SnAu$_{4}$Ba$_{2}$Sb$_{3}$ (P$\bar{4}$m2, No. 115) was studied in r2SCAN+rVV10, where its N(E$_{F}$) equals 0.28 per eV per atom.
Within DFT (r2SCAN), Nb2Fe3Ge (P63/mmc) is found to have a N(E$_{F}$) of 0.81 per eV per atom.
Within DFT (r2SCAN), In$_{3}$La$_{2}$ (P4/mbm, No. 127) is found to have a N(E$_{F}$) of 0.64 per eV per atom.
Within DFT (r2SCAN), Ni$_{3}$Fe (Pnma, No. 62) is found to have a N(E$_{F}$) of 0.77 per eV per atom.